First-principles data

NdNiAl [P-62m]
functional: r2SCAN meta-GGA
density ρ: 6.61 g/cc
decomposition energy (negative if stable): 7 meV atom⁻¹
total DOS at the Fermi energy: 0.71 per eV per atom

triclinic Ca35TaN12Te18 [P1]
functional: r2SCAN+rVV10
atomic volume: 24.6 Å^3/atom